Simulation summary

At the r2SCAN level, a neutral Sn-on-Pb antisite (Sn_{Pb}) (site 1 of 2) in Pb2SnTiO6 (space group #160) (30-site supercell, all Δμ = 0 relative to the elemental phases) (remark: doubtful: it includes the strain energy of another functional's geometry) shows a formation enthalpy of 0.70 eV.

At the PBEsol level, a neutral Co monovacancy (V_{Co}) (next to 8 Al, 1 Co and 1 Rh) in RhPtCo3Al10 (space group #6) (30-atom host supercell) shows a density of electronic states g(E) within roughly 0.4 eV on either side of the Fermi level of 0.429 states/eV per atom.

According to AM05, the (100) facet of tin antimonide (SnSb) (space group #119) (14.9 Å slab) has a vacuum work function of 4.14 eV.

At the PET-MAD-S 1.6 (machine-learned potential) level, InGaBi2 (space group R-3m) shows an E_f of 0.10 eV/atom.

At the r2SCAN level, the (11-20) surface of Ti2CN (space group R-3m) (7.5 Å film) shows a vacuum work function of 3.57 eV.

At the r2SCAN+rVV10 level, the (100) surface of TiSi (space group Cmmm) (7.2 Å film) shows a vacuum work function of 3.92 eV.

According to PBE+D3(BJ), the (100) surface of GaAl2As3 (space group Imm2) (10.2 Å film) (remark: doubtful: it includes the strain energy of another functional's geometry) has a surface energy of 0.90 J/m2.

According to rev-vdW-DF2, a two-dimensional (2D) nanosheet of Ge2Bi3SbTe8 (space group #6) (2L) (remark: doubtful) has a VBM depth below vacuum of 4.93 eV.